DFT results

[HISS+SOC] In₂ZnCo₆Sc₃ (C2/m): calculated band gap = 0.00 eV
[DD-r2SCANH+SOC] Ca₈N₂P₂TeSe (Amm2): calculated band gap = 1.92 eV
[r2SCAN] ReCaF₆ (R-3): density = 4.283 g/cm³, mean distance to the nearest neighbour = 1.995 Å, lattice constant a = 5.566 Å, lattice constant c = 14.75 Å, mean distance from the Ca site to its 6 nearest neighbours = 2.251 Å
[HSE06] Cs2Na3LiP2 (Pm): calculated band gap = 1.09 eV
[RPA@r2SCAN] 2H-SiC (P63mc), started as wurtzite: formation energy = -0.34 eV per atom; vs measured: SiC (phase not stated): formation enthalpy -65.3 kJ/mol (298 K, marked uncertain)
[r2SCAN] GaAl₃GeO₈ (Cm): hole mass (harmonic mean over directions) = 4.292 m_e, highest zone-centre vibration of the computed cell = 897.7 cm⁻¹, energy of mixing from Ga4GeO8 and Al4GeO8 in the C2/m structure = 8.257 meV/atom
[optPBE-vdW] Ba2HFCl2 (P-4m2): volume = 23.7 Å³ per atom
[r2SCAN] HgCd₅S₄Se₂ (P-3m1) (remark: doubtful): density of states within about 0.4 eV of the Fermi level = 0.185 states/eV per atom